Within r2SCAN+rVV10, the reaction SnH4(g) → SnH3* + H* (dissociative adsorption) at two neighbouring atoms of a step's edge (bare Si and bare Si) on otherwise H-covered Si(001)-2×1 with unrebonded SB steps (4.73 nm² cell) (remark: its electronic state is in doubt) is found to have a TS distance between the Sn and Si atoms that become bonded of 3.81 Å, a TS distance between the H and Si atoms that become bonded of 2.14 Å, a d(Sn–H) at the TS (bond cleaved) of 1.78 Å and a lower bound on the magnitude of the imaginary frequency at the transition state of 54 cm⁻¹.